Relaxed structures from a DFT study of the ligand transfer F* + Al(C2H5)3 → C2H5* + AlF(C2H5)2, which hands C2H5 to a top Zr atom (originally bonded to 5 F and 3 O) on fluorinated monoclinic ZrO2(-111), with 18.0 F per nm²

They can include metastable forms and reference structures, such as a clean host or a free molecule. Learned potentials proposed many of the starting structures, and made any amorphous part.

A slab (AlC6F48H15O48Zr36), relaxed in r2SCAN+rVV10 with the first 48 atoms held:
154
Lattice="11.9703 0 0 -4.9808 11.1149 0 0 0 27.5" pbc="T T F"
F 9.416 1.998 6.005
F 3.769 5.708 6.004
F -1.879 9.416 6
F 6.556 1.361 6.582
F 0.907 5.067 6.582
F 7.224 8.771 6.582
F 2.499 2.951 6.812
F 8.819 6.657 6.812
F 3.168 10.36 6.813
F -0.054 2.424 6.918
F 6.268 6.127 6.92
F 0.618 9.832 6.919
F 1.662 0.015 7.116
F 7.983 3.722 7.116
F 2.332 7.427 7.116
F 10.669 0.321 7.457
F 5.018 4.027 7.456
F -0.633 7.733 7.457
Zr 9.733 2.516 7.792
Zr 4.082 6.221 7.793
Zr -1.568 9.925 7.79
O 4.276 0.652 7.855
O -1.375 4.358 7.854
O 4.945 8.062 7.856
Zr 6.382 0.217 8.083
Zr 0.73 3.923 8.081
Zr 7.05 7.628 8.082
Zr 3.832 2.529 8.253
Zr -1.818 6.235 8.253
Zr 4.502 9.94 8.254
F 8.421 0.907 8.529
F 2.77 4.612 8.528
F -2.88 8.319 8.529
Zr 0.496 0.382 8.725
Zr 6.815 4.087 8.724
Zr 1.165 7.793 8.724
F 1.828 2.098 8.913
F 8.149 5.802 8.914
F 2.499 9.507 8.915
O 5.924 2.207 8.965
O 0.273 5.912 8.964
O 6.593 9.617 8.966
O -0.662 2.122 9.224
O 5.658 5.827 9.225
O 0.008 9.533 9.225
O 8.57 3.279 9.473
O 2.92 6.984 9.473
O -2.73 10.69 9.473
O 3.85 2.966 10.195
O -1.8 6.672 10.209
O 4.523 10.372 10.198
O 6.654 0.237 10.505
O 1.003 3.951 10.515
O 7.332 7.65 10.528
O 0.225 0.286 10.839
O 6.545 3.997 10.837
O 0.893 7.701 10.841
Zr 5.557 2.017 11.121
Zr -0.1 5.732 11.139
Zr 6.229 9.429 11.131
O 4.248 0.461 11.298
Zr -0.286 2.363 11.326
O -1.398 4.167 11.313
Zr 6.041 6.069 11.343
O 4.922 7.873 11.312
Zr 0.385 9.773 11.336
Zr 8.603 3.535 11.534
Zr 2.958 7.249 11.544
Zr -2.693 10.951 11.544
O 9.722 1.734 11.551
O 4.075 5.444 11.569
O -1.58 9.147 11.572
Zr 8.42 0.179 11.745
Zr 2.772 3.884 11.743
Zr -2.873 7.584 11.778
O 1.764 1.911 12.038
O 8.109 5.604 12.046
O 2.449 9.323 12.033
O 7.315 1.954 12.353
O 1.677 5.669 12.367
O -3.977 9.366 12.385
O 4.478 2.928 12.673
O -1.178 6.638 12.718
O 5.147 10.353 12.68
O -0.276 2.61 13.408
O 6.088 6.345 13.406
O 0.419 10.051 13.403
O 2.681 0.108 13.647
O 8.994 3.734 13.632
O 3.33 7.499 13.662
O 8.053 0.004 13.903
O 2.406 3.685 13.881
F 6.501 3.808 13.945
O -3.249 7.388 13.947
F 0.846 7.537 13.945
F 0.181 0.107 13.972
Zr 7.836 5.509 14.148
Zr 2.181 9.24 14.141
Zr 1.517 1.819 14.152
F -0.052 4.959 14.342
F 5.556 1.285 14.355
F 6.205 8.713 14.357
Zr 4.496 3.361 14.617
Zr 5.155 10.784 14.63
Zr -1.129 7.08 14.681
Zr 7.592 1.985 14.803
Zr 1.977 5.685 14.774
Zr -3.711 9.389 14.792
O 9.7 1.555 15.049
Zr -1.408 3.378 15.038
O 4.086 5.247 14.965
O -1.607 8.962 15.015
Zr 4.919 7.099 15.112
Zr -0.743 10.803 15.097
F -2.281 5.48 15.318
F 3.299 1.884 15.435
F 3.958 9.296 15.431
F 0.333 2.221 15.758
F 6.678 5.886 15.76
F 1.006 9.577 15.754
F 8.388 3.518 15.932
F 5.859 2.95 16.049
F 0.33 6.603 16.018
F 2.815 7.132 15.987
F -2.922 10.898 15.95
F 6.471 10.402 16.078
F 1.859 4.484 16.245
F 7.427 0.828 16.293
F 7.999 8.299 16.3
F 4.564 0.201 16.881
F -1.045 3.968 16.912
F 5.262 7.626 16.888
H -1.649 7.035 17.11
H 8.791 6.307 17.606
C -2.178 6.563 17.971
H 9.221 2.133 18.183
H 7.96 3.33 18.446
H 1.226 5.829 18.387
H 1.461 3.258 18.454
Al -1.181 4.943 18.606
H -2.868 8.509 18.741
C 8.736 2.749 18.95
C 0.703 5.203 19.118
C -2.3 7.632 19.061
C 1.479 3.897 19.342
H -1.318 7.973 19.398
H 8.228 2.054 19.626
H 2.532 4.066 19.594
C 9.745 3.647 19.674
H -2.814 7.225 19.936
H 0.72 5.79 20.047
H 10.458 3.018 20.221
H 1.048 3.313 20.159
H 9.219 4.213 20.455

A slab (AlC6F48H15O48Zr36), relaxed in r2SCAN+rVV10 with the first 48 atoms held:
154
Lattice="11.9703 0 0 -4.9808 11.1149 0 0 0 27.5" pbc="T T F"
F 9.416 1.998 6.005
F 3.769 5.708 6.004
F -1.879 9.416 6
F 6.556 1.361 6.582
F 0.907 5.067 6.582
F 7.224 8.771 6.582
F 2.499 2.951 6.812
F 8.819 6.657 6.812
F 3.168 10.36 6.813
F -0.054 2.424 6.918
F 6.268 6.127 6.92
F 0.618 9.832 6.919
F 1.662 0.015 7.116
F 7.983 3.722 7.116
F 2.332 7.427 7.116
F 10.669 0.321 7.457
F 5.018 4.027 7.456
F -0.633 7.733 7.457
Zr 9.733 2.516 7.792
Zr 4.082 6.221 7.793
Zr -1.568 9.925 7.79
O 4.276 0.652 7.855
O -1.375 4.358 7.854
O 4.945 8.062 7.856
Zr 6.382 0.217 8.083
Zr 0.73 3.923 8.081
Zr 7.05 7.628 8.082
Zr 3.832 2.529 8.253
Zr -1.818 6.235 8.253
Zr 4.502 9.94 8.254
F 8.421 0.907 8.529
F 2.77 4.612 8.528
F -2.88 8.319 8.529
Zr 0.496 0.382 8.725
Zr 6.815 4.087 8.724
Zr 1.165 7.793 8.724
F 1.828 2.098 8.913
F 8.149 5.802 8.914
F 2.499 9.507 8.915
O 5.924 2.207 8.965
O 0.273 5.912 8.964
O 6.593 9.617 8.966
O -0.662 2.122 9.224
O 5.658 5.827 9.225
O 0.008 9.533 9.225
O 8.57 3.279 9.473
O 2.92 6.984 9.473
O -2.73 10.69 9.473
O 3.851 2.961 10.2
O -1.799 6.672 10.2
O 4.522 10.375 10.202
O 6.658 0.24 10.517
O 1.007 3.946 10.512
O 7.325 7.654 10.514
O 0.223 0.289 10.839
O 6.544 3.992 10.838
O 0.893 7.698 10.84
Zr 5.559 2.019 11.127
Zr -0.094 5.726 11.127
Zr 6.227 9.429 11.127
O 4.253 0.462 11.315
Zr -0.284 2.362 11.329
O -1.399 4.167 11.301
Zr 6.035 6.068 11.337
O 4.921 7.871 11.313
Zr 0.386 9.771 11.339
Zr 8.606 3.54 11.538
Zr 2.955 7.245 11.546
Zr -2.694 10.95 11.546
O 9.722 1.736 11.562
O 4.069 5.44 11.561
O -1.581 9.148 11.564
Zr 8.42 0.177 11.758
Zr 2.77 3.882 11.751
Zr -2.881 7.59 11.753
O 1.774 1.907 12.039
O 8.096 5.614 12.03
O 2.448 9.315 12.037
O 7.325 1.957 12.37
O 1.668 5.661 12.368
O -3.981 9.371 12.37
O 4.485 2.937 12.686
O -1.178 6.639 12.689
O 5.145 10.341 12.692
O -0.258 2.631 13.401
O 6.061 6.317 13.402
O 0.41 10.019 13.408
O 9.014 3.81 13.642
O 2.672 0.092 13.658
O 3.333 7.486 13.66
O 2.404 3.689 13.897
O -3.253 7.399 13.905
O 3.06 11.091 13.91
F 0.177 0.107 13.973
F 6.519 3.794 13.975
F 0.846 7.503 13.97
Zr 1.517 1.817 14.15
Zr 7.829 5.53 14.139
Zr 2.176 9.218 14.15
F -0.098 4.978 14.346
F 5.554 1.267 14.355
F 6.218 8.677 14.352
Zr 4.505 3.361 14.63
Zr -1.156 7.067 14.637
Zr 5.163 10.761 14.636
Zr 7.591 1.951 14.816
Zr 1.946 5.671 14.8
Zr -3.713 9.379 14.817
O 9.704 1.541 14.946
Zr -1.419 3.376 15.044
O 4.054 5.235 15.019
O -1.604 8.945 15.026
Zr 4.903 7.082 15.113
Zr -0.746 10.786 15.105
F 3.301 1.881 15.431
F -2.347 5.568 15.423
F 3.965 9.275 15.434
F 0.329 2.197 15.75
F 6.653 5.872 15.748
F 1.01 9.578 15.762
F 8.443 3.434 15.965
F 2.755 7.148 15.978
F -2.902 10.872 15.974
F 5.867 2.924 16.06
F 0.207 6.623 16.057
F 6.528 10.328 16.057
F 7.453 0.797 16.305
F 1.772 4.494 16.275
F 8.094 8.212 16.294
F 4.581 0.215 16.875
F -1.041 3.968 16.88
F 5.247 7.613 16.886
H 10.513 1.384 17.444
H 7.929 5.319 17.845
H -1.758 6.541 18.017
H 9.459 0.413 18.471
C 10.153 1.262 18.474
H 8.569 2.739 18.523
H 1.304 5.899 18.452
H 7.797 6.882 18.641
H 1.108 3.343 18.744
C 8.256 5.891 18.717
Al -1.292 4.165 18.847
C -2.186 5.936 18.835
C 9.53 2.552 19.02
H 11.03 0.959 19.051
C 0.595 4.055 19.406
C 1.356 5.389 19.418
H 7.814 5.394 19.585
H 2.417 5.27 19.66
H -1.908 6.493 19.739
H 9.27 2.397 20.075
H 0.935 6.078 20.154
H 0.655 3.594 20.4

A slab (C2F47H5O48Zr36), relaxed in r2SCAN+rVV10 with the first 48 atoms held:
138
Lattice="11.9703 0 0 -4.9808 11.1149 0 0 0 27.5" pbc="T T F"
F 9.416 1.998 6.005
F 3.769 5.708 6.004
F -1.879 9.416 6
F 6.556 1.361 6.582
F 0.907 5.067 6.582
F 7.224 8.771 6.582
F 2.499 2.951 6.812
F 8.819 6.657 6.812
F 3.168 10.36 6.813
F -0.054 2.424 6.918
F 6.268 6.127 6.92
F 0.618 9.832 6.919
F 1.662 0.015 7.116
F 7.983 3.722 7.116
F 2.332 7.427 7.116
F 10.669 0.321 7.457
F 5.018 4.027 7.456
F -0.633 7.733 7.457
Zr 9.733 2.516 7.792
Zr 4.082 6.221 7.793
Zr -1.568 9.925 7.79
O 4.276 0.652 7.855
O -1.375 4.358 7.854
O 4.945 8.062 7.856
Zr 6.382 0.217 8.083
Zr 0.73 3.923 8.081
Zr 7.05 7.628 8.082
Zr 3.832 2.529 8.253
Zr -1.818 6.235 8.253
Zr 4.502 9.94 8.254
F 8.421 0.907 8.529
F 2.77 4.612 8.528
F -2.88 8.319 8.529
Zr 0.496 0.382 8.725
Zr 6.815 4.087 8.724
Zr 1.165 7.793 8.724
F 1.828 2.098 8.913
F 8.149 5.802 8.914
F 2.499 9.507 8.915
O 5.924 2.207 8.965
O 0.273 5.912 8.964
O 6.593 9.617 8.966
O -0.662 2.122 9.224
O 5.658 5.827 9.225
O 0.008 9.533 9.225
O 8.57 3.279 9.473
O 2.92 6.984 9.473
O -2.73 10.69 9.473
O 3.852 2.966 10.197
O -1.799 6.669 10.2
O 4.522 10.375 10.199
O 6.656 0.241 10.513
O 1.005 3.947 10.515
O 7.326 7.653 10.513
O 0.225 0.288 10.843
O 6.544 3.994 10.841
O 0.893 7.697 10.839
Zr 5.555 2.02 11.127
Zr -0.093 5.723 11.127
Zr 6.228 9.431 11.127
O 4.252 0.46 11.311
Zr -0.282 2.362 11.346
O -1.4 4.167 11.321
Zr 6.036 6.068 11.334
O 4.92 7.872 11.308
Zr 0.386 9.772 11.336
Zr 8.607 3.541 11.547
Zr 2.957 7.246 11.541
Zr -2.693 10.951 11.545
O 9.719 1.736 11.567
O 4.07 5.441 11.564
O -1.579 9.145 11.565
Zr 8.42 0.176 11.748
Zr 2.771 3.879 11.75
Zr -2.879 7.587 11.751
O 1.791 1.905 12.029
O 8.099 5.618 12.03
O 2.448 9.316 12.034
O 7.315 1.956 12.37
O 1.668 5.663 12.374
O -3.981 9.366 12.373
O 4.475 2.931 12.683
O -1.17 6.635 12.686
O 5.146 10.342 12.683
O -0.234 2.617 13.402
O 6.065 6.331 13.401
O 0.414 10.027 13.407
O 2.659 0.076 13.662
O 8.939 3.783 13.664
O 3.329 7.486 13.657
O 2.402 3.696 13.906
O -3.246 7.396 13.909
O 3.065 11.1 13.9
F 0.178 0.099 13.98
F 6.479 3.81 13.98
F 0.846 7.508 13.982
Zr 1.501 1.824 14.146
Zr 7.821 5.526 14.139
Zr 2.178 9.23 14.146
F 5.551 1.279 14.36
F -0.087 4.979 14.389
F 6.228 8.689 14.363
Zr 4.486 3.365 14.631
Zr -1.158 7.071 14.63
Zr 5.16 10.783 14.626
Zr 7.6 1.982 14.773
Zr 1.961 5.688 14.774
Zr -3.7 9.388 14.793
O 9.698 1.547 14.99
O 4.06 5.255 15.002
O -1.597 8.953 15.017
Zr -1.437 3.406 15.137
Zr 4.908 7.098 15.103
Zr -0.745 10.799 15.102
F 3.297 1.869 15.432
F -2.342 5.557 15.415
F 3.972 9.283 15.424
F 0.358 2.215 15.774
F 6.667 5.901 15.761
F 1.017 9.6 15.76
F 8.383 3.452 15.985
F 2.738 7.174 15.967
F -2.914 10.869 15.978
F 5.812 2.947 16.077
F 0.165 6.658 16.086
F 6.489 10.36 16.074
F 7.437 0.837 16.282
F 1.827 4.554 16.299
F 8.101 8.238 16.294
F 4.551 0.183 16.895
F 5.216 7.599 16.897
C -1.135 3.803 17.291
H -0.06 3.858 17.482
H 10.542 2.776 17.595
H 8.997 4.794 17.94
H -1.553 5.842 17.9
C -1.897 4.828 18.116
H -1.738 4.672 19.187

A slab (AlC6F48H15O48Zr36), relaxed in r2SCAN+rVV10 with the first 48 atoms held:
154
Lattice="11.9703 0 0 -4.9808 11.1149 0 0 0 27.5" pbc="T T F"
F 9.416 1.998 6.005
F 3.769 5.708 6.004
F -1.879 9.416 6
F 6.556 1.361 6.582
F 0.907 5.067 6.582
F 7.224 8.771 6.582
F 2.499 2.951 6.812
F 8.819 6.657 6.812
F 3.168 10.36 6.813
F -0.054 2.424 6.918
F 6.268 6.127 6.92
F 0.618 9.832 6.919
F 1.662 0.015 7.116
F 7.983 3.722 7.116
F 2.332 7.427 7.116
F 10.669 0.321 7.457
F 5.018 4.027 7.456
F -0.633 7.733 7.457
Zr 9.733 2.516 7.792
Zr 4.082 6.221 7.793
Zr -1.568 9.925 7.79
O 4.276 0.652 7.855
O -1.375 4.358 7.854
O 4.945 8.062 7.856
Zr 6.382 0.217 8.083
Zr 0.73 3.923 8.081
Zr 7.05 7.628 8.082
Zr 3.832 2.529 8.253
Zr -1.818 6.235 8.253
Zr 4.502 9.94 8.254
F 8.421 0.907 8.529
F 2.77 4.612 8.528
F -2.88 8.319 8.529
Zr 0.496 0.382 8.725
Zr 6.815 4.087 8.724
Zr 1.165 7.793 8.724
F 1.828 2.098 8.913
F 8.149 5.802 8.914
F 2.499 9.507 8.915
O 5.924 2.207 8.965
O 0.273 5.912 8.964
O 6.593 9.617 8.966
O -0.662 2.122 9.224
O 5.658 5.827 9.225
O 0.008 9.533 9.225
O 8.57 3.279 9.473
O 2.92 6.984 9.473
O -2.73 10.69 9.473
O 3.847 2.961 10.217
O -1.797 6.657 10.208
O 4.527 10.386 10.189
O 6.651 0.252 10.522
O 7.327 7.658 10.52
O 1.028 3.952 10.561
O 0.23 0.294 10.848
O 6.539 4.001 10.844
O 0.898 7.684 10.841
Zr 6.218 9.439 11.139
Zr 5.549 2.032 11.16
Zr -0.106 5.728 11.156
O 4.256 0.456 11.331
O -1.398 4.171 11.311
Zr 6.041 6.078 11.335
O 4.904 7.873 11.277
Zr 0.385 9.771 11.311
Zr -0.264 2.371 11.368
Zr 8.61 3.553 11.543
Zr 2.97 7.242 11.512
O -1.589 9.139 11.528
Zr -2.694 10.947 11.535
O 9.738 1.748 11.578
O 4.069 5.436 11.58
Zr 8.443 0.185 11.734
Zr 2.802 3.836 11.804
Zr -2.858 7.576 11.761
O 8.097 5.628 12.024
O 2.447 9.311 12.003
O 1.811 1.883 12.077
O 7.333 1.979 12.368
O 1.676 5.656 12.439
O -3.993 9.362 12.382
O 4.461 2.902 12.743
O -1.127 6.647 12.724
O 5.12 10.311 12.678
O -0.171 2.702 13.405
O 6.108 6.466 13.388
O 0.37 9.92 13.382
O 8.921 3.824 13.643
O 3.261 7.46 13.648
O -2.359 11.09 13.64
O -3.231 7.415 13.919
O 3.036 11.097 13.852
F 0.083 0.125 13.995
O 2.411 3.667 14.027
F 6.451 3.874 13.953
Zr 7.814 5.551 14.133
Zr 2.158 9.238 14.092
Zr 1.485 1.768 14.201
F 5.627 1.211 14.311
F 0.847 7.477 14.286
F 6.208 8.803 14.45
F -0.043 5.104 14.597
Zr 2.102 5.698 14.59
Zr 7.647 2.011 14.715
Zr -1.211 7.121 14.743
Zr -3.677 9.46 14.672
Zr 5.067 10.82 14.672
O 9.742 1.636 14.803
Zr 4.547 3.365 14.768
O 4.134 5.298 14.779
Zr -1.421 3.467 15.139
Zr 4.935 7.156 15.113
O -1.644 9.032 15.065
Zr -0.709 10.808 15.066
F 3.386 1.715 15.292
F -2.4 5.563 15.434
F 3.903 9.233 15.392
F 1.082 9.747 15.74
F 0.388 2.364 15.793
F 6.625 5.884 15.753
F -3.221 11.096 15.855
F 6.066 2.776 16.011
F 8.416 3.476 15.95
F 2.845 7.052 15.986
F 7.739 0.779 16.207
F 8.032 8.418 16.25
F 6.145 10.587 16.256
F 1.711 4.812 16.426
F -0.36 6.904 16.453
F 3.888 3.659 16.773
F 4.368 0.044 16.919
F 5.28 7.643 16.899
C -1.289 3.701 17.342
H -0.268 4.004 17.596
H 10.956 1.558 17.735
H -1.965 4.502 17.652
H 9.28 2.105 17.857
Al 2.64 4.228 17.93
C 10.318 2.389 18.045
H 1.21 2.078 18.107
H 1.515 7.121 18.322
H 3.949 6.385 18.429
C 1.879 2.642 18.762
H 2.727 1.965 18.938
C 3.165 5.809 18.928
H 10.431 2.478 19.129
C 1.967 6.727 19.235
H 1.178 6.201 19.78
H 2.258 7.586 19.846
H 3.613 5.472 19.871
H 0.325 3.598 19.978
C 1.187 2.938 20.103
H 0.829 2.028 20.592
H 1.865 3.435 20.801

A slab (AlC6F48H15O48Zr36), relaxed in r2SCAN+rVV10 with the first 48 atoms held:
154
Lattice="11.9703 0 0 -4.9808 11.1149 0 0 0 27.5" pbc="T T F"
F 9.416 1.998 6.005
F 3.769 5.708 6.004
F -1.879 9.416 6
F 6.556 1.361 6.582
F 0.907 5.067 6.582
F 7.224 8.771 6.582
F 2.499 2.951 6.812
F 8.819 6.657 6.812
F 3.168 10.36 6.813
F -0.054 2.424 6.918
F 6.268 6.127 6.92
F 0.618 9.832 6.919
F 1.662 0.015 7.116
F 7.983 3.722 7.116
F 2.332 7.427 7.116
F 10.669 0.321 7.457
F 5.018 4.027 7.456
F -0.633 7.733 7.457
Zr 9.733 2.516 7.792
Zr 4.082 6.221 7.793
Zr -1.568 9.925 7.79
O 4.276 0.652 7.855
O -1.375 4.358 7.854
O 4.945 8.062 7.856
Zr 6.382 0.217 8.083
Zr 0.73 3.923 8.081
Zr 7.05 7.628 8.082
Zr 3.832 2.529 8.253
Zr -1.818 6.235 8.253
Zr 4.502 9.94 8.254
F 8.421 0.907 8.529
F 2.77 4.612 8.528
F -2.88 8.319 8.529
Zr 0.496 0.382 8.725
Zr 6.815 4.087 8.724
Zr 1.165 7.793 8.724
F 1.828 2.098 8.913
F 8.149 5.802 8.914
F 2.499 9.507 8.915
O 5.924 2.207 8.965
O 0.273 5.912 8.964
O 6.593 9.617 8.966
O -0.662 2.122 9.224
O 5.658 5.827 9.225
O 0.008 9.533 9.225
O 8.57 3.279 9.473
O 2.92 6.984 9.473
O -2.73 10.69 9.473
O 3.849 2.961 10.217
O -1.796 6.659 10.206
O 4.527 10.386 10.191
O 6.654 0.253 10.526
O 7.326 7.661 10.519
O 1.028 3.951 10.558
O 0.23 0.294 10.848
O 6.54 4 10.844
O 0.897 7.683 10.841
Zr 6.214 9.442 11.144
Zr 5.551 2.032 11.161
Zr -0.103 5.726 11.152
O 4.256 0.457 11.326
O -1.4 4.172 11.308
Zr 6.039 6.08 11.333
O 4.902 7.873 11.273
Zr 0.386 9.773 11.313
Zr -0.265 2.372 11.366
Zr 8.61 3.553 11.544
Zr 2.969 7.242 11.514
O -1.589 9.14 11.53
Zr -2.693 10.948 11.533
O 9.737 1.75 11.575
O 4.071 5.436 11.581
Zr 8.449 0.183 11.741
Zr 2.805 3.835 11.803
Zr -2.859 7.577 11.753
O 8.094 5.631 12.02
O 2.446 9.308 12.003
O 1.811 1.882 12.073
O 7.335 1.979 12.374
O 1.678 5.652 12.435
O -3.994 9.364 12.383
O 4.464 2.899 12.745
O -1.132 6.641 12.717
O 5.123 10.309 12.687
O -0.167 2.713 13.398
O 6.108 6.481 13.387
O 0.37 9.934 13.382
O 3.263 7.458 13.65
O -2.361 11.096 13.64
O 8.917 3.833 13.651
O -3.227 7.418 13.912
O 3.032 11.091 13.852
F 0.083 0.116 14.033
O 2.414 3.663 14.021
F 6.453 3.881 13.953
Zr 7.812 5.563 14.126
Zr 2.154 9.235 14.093
Zr 1.483 1.772 14.194
F 0.845 7.475 14.244
F 5.625 1.213 14.326
F 6.207 8.818 14.492
F -0.045 5.1 14.585
Zr 2.097 5.693 14.59
Zr 7.657 2.004 14.711
Zr -1.204 7.113 14.73
Zr -3.665 9.453 14.664
Zr 5.057 10.82 14.697
O 9.749 1.638 14.764
Zr 4.555 3.363 14.771
O 4.132 5.296 14.774
Zr -1.428 3.471 15.147
Zr 4.927 7.154 15.116
O -1.632 9.024 15.057
Zr -0.714 10.809 15.074
F 3.378 1.723 15.3
F -2.403 5.565 15.435
F 3.892 9.22 15.401
F 1.075 9.738 15.741
F 0.362 2.334 15.783
F 6.629 5.884 15.751
F -3.19 11.064 15.869
F 6.093 2.78 16.008
F 8.465 3.428 15.975
F 2.818 7.041 15.986
F 7.79 0.762 16.2
F 8.034 8.42 16.249
F 6.083 10.645 16.314
F 1.726 4.764 16.408
F -0.303 6.912 16.42
F 3.928 3.671 16.781
F 4.392 0.065 16.922
F 5.244 7.599 16.917
C -1.216 3.756 17.335
H -0.151 3.892 17.542
H 10.555 2.698 17.602
H 1.38 1.875 17.929
Al 2.626 4.147 17.922
H 8.842 4.581 17.995
H -1.788 5.732 18.015
C -2.06 4.69 18.187
H 1.314 6.939 18.357
H 3.779 6.366 18.497
C 1.939 2.475 18.652
H 2.845 1.883 18.857
C 3.032 5.725 18.975
H -1.907 4.496 19.254
C 1.762 6.545 19.272
H 0.185 3.137 19.784
H 0.994 5.944 19.769
H 3.488 5.404 19.92
H 1.968 7.399 19.923
C 1.131 2.616 19.951
H 0.889 1.644 20.388
H 1.678 3.184 20.708

A slab (C2F47H5O48Zr36), relaxed in r2SCAN+rVV10 with the first 48 atoms held:
138
Lattice="11.9703 0 0 -4.9808 11.1149 0 0 0 27.5" pbc="T T F"
F 9.416 1.998 6.005
F 3.769 5.708 6.004
F -1.879 9.416 6
F 6.556 1.361 6.582
F 0.907 5.067 6.582
F 7.224 8.771 6.582
F 2.499 2.951 6.812
F 8.819 6.657 6.812
F 3.168 10.36 6.813
F -0.054 2.424 6.918
F 6.268 6.127 6.92
F 0.618 9.832 6.919
F 1.662 0.015 7.116
F 7.983 3.722 7.116
F 2.332 7.427 7.116
F 10.669 0.321 7.457
F 5.018 4.027 7.456
F -0.633 7.733 7.457
Zr 9.733 2.516 7.792
Zr 4.082 6.221 7.793
Zr -1.568 9.925 7.79
O 4.276 0.652 7.855
O -1.375 4.358 7.854
O 4.945 8.062 7.856
Zr 6.382 0.217 8.083
Zr 0.73 3.923 8.081
Zr 7.05 7.628 8.082
Zr 3.832 2.529 8.253
Zr -1.818 6.235 8.253
Zr 4.502 9.94 8.254
F 8.421 0.907 8.529
F 2.77 4.612 8.528
F -2.88 8.319 8.529
Zr 0.496 0.382 8.725
Zr 6.815 4.087 8.724
Zr 1.165 7.793 8.724
F 1.828 2.098 8.913
F 8.149 5.802 8.914
F 2.499 9.507 8.915
O 5.924 2.207 8.965
O 0.273 5.912 8.964
O 6.593 9.617 8.966
O -0.662 2.122 9.224
O 5.658 5.827 9.225
O 0.008 9.533 9.225
O 8.57 3.279 9.473
O 2.92 6.984 9.473
O -2.73 10.69 9.473
O 3.853 2.965 10.194
O -1.802 6.67 10.205
O 4.523 10.374 10.2
O 6.66 0.235 10.512
O 1.004 3.953 10.519
O 7.329 7.657 10.525
O 0.224 0.287 10.844
O 6.543 3.995 10.841
O 0.896 7.697 10.841
Zr 5.563 2.015 11.121
Zr -0.109 5.734 11.142
Zr 6.232 9.431 11.13
O 4.258 0.458 11.308
Zr -0.28 2.366 11.348
O -1.404 4.167 11.317
Zr 6.038 6.07 11.339
O 4.918 7.873 11.308
Zr 0.384 9.768 11.335
Zr 8.606 3.542 11.549
Zr 2.961 7.247 11.533
Zr -2.692 10.953 11.544
O 9.724 1.736 11.579
O 4.066 5.439 11.567
O -1.582 9.147 11.557
Zr 8.423 0.173 11.75
Zr 2.77 3.87 11.735
Zr -2.868 7.584 11.771
O 1.79 1.908 12.025
O 8.097 5.618 12.034
O 2.449 9.311 12.042
O 7.317 1.952 12.366
O 1.664 5.666 12.388
O -3.979 9.371 12.389
O 4.478 2.919 12.67
O -1.159 6.644 12.707
O 5.141 10.337 12.684
O -0.208 2.663 13.402
O 6.059 6.34 13.402
O 0.399 9.987 13.408
O 2.669 0.098 13.646
O 8.933 3.784 13.659
O 3.308 7.46 13.661
O 2.425 3.691 13.899
O -3.263 7.396 13.925
O 3.057 11.094 13.902
F 0.157 0.124 13.969
F 6.476 3.812 13.957
Zr 7.812 5.521 14.142
F 0.835 7.475 14.14
Zr 2.163 9.222 14.15
Zr 1.506 1.821 14.155
F 5.559 1.263 14.345
F 6.211 8.697 14.367
F -0.081 5.056 14.498
Zr 4.503 3.353 14.613
Zr 5.139 10.79 14.626
Zr 2.029 5.68 14.689
Zr -1.207 7.096 14.699
Zr 7.607 1.989 14.768
Zr -3.724 9.413 14.787
O 9.709 1.569 14.951
O 4.094 5.244 14.993
O -1.643 9.003 15.012
Zr -1.424 3.423 15.127
Zr 4.911 7.105 15.122
Zr -0.754 10.813 15.104
F 3.311 1.879 15.434
F -2.382 5.543 15.437
F 3.961 9.27 15.419
F 0.38 2.254 15.773
F 6.659 5.909 15.765
F 1.026 9.659 15.765
F -2.98 10.948 15.936
F 8.352 3.466 15.971
F 2.742 7.145 15.968
F 5.83 2.924 16.057
F 6.463 10.378 16.074
F 7.476 0.843 16.282
F 1.774 4.649 16.273
F -0.173 6.83 16.316
F 8.083 8.271 16.296
F 4.486 0.162 16.914
F 5.222 7.611 16.911
C -1.224 3.697 17.312
H -0.2 4.042 17.492
H -1.91 4.489 17.628
H 11.13 1.594 17.795
H 9.431 2.071 17.948
C 10.461 2.407 18.087
H 10.602 2.557 19.161
